With DFT-PBE, we obtain for rhombohedral Ca₂ScRuO₆ [R3̄] a cell parameter a of 5.613 angstrom, a unit-cell edge length c of 13.50 angstrom, a volumetric mass density of 4.357 g cm⁻³, an average distance from each atom to its closest neighbor of 2.051 angstrom and a mean interatomic distance between calcium and its 12 nearest neighbouring atoms of 2.809 angstrom.
With DFT-r2SCAN, we obtain for a vanadium substitutional on Sn in rhombohedral strontium stannate [R3̄] (1/6 substitution) a cell parameter a of 5.580 angstrom, a unit-cell edge length c of 16.13 angstrom, a mean dopant–neighbour distance over the 6 closest atoms of 1.984 angstrom and a lattice volume change on a per-atom basis of -2.026 %.